monoclinic MgNiGe2O6 [#15], u: 7.0, double counting: following, bands: r2scan, kelvin: 600 by r²SCAN+DMFT at 600 K with U = 7 eV, paramagnetic -> band gap of the paramagnetic state from DMFT 3.7 eV, largest long-lived local moment of the paramagnet along a single axis from dynamical mean-field theory 1.86 μB, maximum root-mean-square z component of the instantaneous local moment in DMFT 1.89 μB
Fe3Cd2 [R-3m], u: 6.5, double counting: fixed, bands: pbesol, kelvin: 600 by PBEsol+DMFT at 600 K with U = 6.5 eV and a fixed double counting, paramagnetic -> band gap of the paramagnetic state from DMFT 0.0 eV, largest long-lived local moment of the paramagnet along a single axis from dynamical mean-field theory 1.94 μB, maximum root-mean-square z component of the instantaneous local moment in DMFT 2.41 μB
orthorhombic scandium cobalt silicide (ScCoSi) [#62], double counting: fixed, bands: pbesol, kelvin: 600 by PBEsol+DMFT at 600 K with a fixed double counting, paramagnetic -> band gap of the paramagnetic state from DMFT 0.0 eV, ratio of the DMFT effective mass to the band mass 1.17, Sommerfeld constant per formula unit calculated within DMFT 4.3 mJ/(mol K²), largest long-lived local moment of the paramagnet along a single axis from dynamical mean-field theory 0.10 μB, maximum root-mean-square z component of the instantaneous local moment in DMFT 1.38 μB
tetragonal Fe-Co compound Fe2Co3 [#139] by r²SCAN+DMFT at 600 K with a fixed double counting, paramagnetic -> band gap of the paramagnetic state from DMFT 0.0 eV, maximum root-mean-square z component of the instantaneous local moment in DMFT 2.61 μB, largest long-lived local moment of the paramagnet along a single axis from dynamical mean-field theory 2.30 μB
trigonal manganese cobalt germanide (MnCo3Ge2) [#164], double counting: fixed, bands: r2scan, kelvin: 600 by r²SCAN+DMFT at 600 K with a fixed double counting, paramagnetic -> band gap of the paramagnetic state from DMFT 0.0 eV, long-lived local magnetic moment (DMFT) 3.31 μB, maximum root-mean-square z component of the instantaneous local moment in DMFT 3.51 μB
orthorhombic iron cobalt boride (FeCoB2) [#31], double counting: fixed, bands: pbesol, kelvin: 600 by PBEsol+DMFT at 600 K with a fixed double counting, paramagnetic -> band gap of the paramagnetic state from DMFT 0.0 eV, ratio of the DMFT effective mass to the band mass 2.17, Sommerfeld constant per formula unit calculated within DMFT 23.2 mJ/(mol K²), largest long-lived local moment of the paramagnet along a single axis from dynamical mean-field theory 0.86 μB, maximum root-mean-square z component of the instantaneous local moment in DMFT 1.88 μB
hexagonal Zr-Co-Sn compound ZrCoSn [#189] by PBEsol+DMFT at 600 K with a fixed double counting, paramagnetic -> band gap of the paramagnetic state from DMFT 0.0 eV, ratio of the DMFT effective mass to the band mass 1.34, Sommerfeld constant per formula unit calculated within DMFT 2.8 mJ/(mol K²), instantaneous on-site magnetic moment m_inst (DMFT) 1.455 μB, long-lived local magnetic moment (DMFT) 0.22 μB
orthorhombic yttrium iron silicide (YFe4Si2) [#58] by PBEsol+DMFT at 600 K with a fixed double counting, paramagnetic -> band gap of the paramagnetic state from DMFT 0.0 eV, ratio of the DMFT effective mass to the band mass 3.10, Sommerfeld constant per formula unit calculated within DMFT 121.2 mJ/(mol K²), maximum root-mean-square z component of the instantaneous local moment in DMFT 2.19 μB, largest long-lived local moment of the paramagnet along a single axis from dynamical mean-field theory 1.50 μB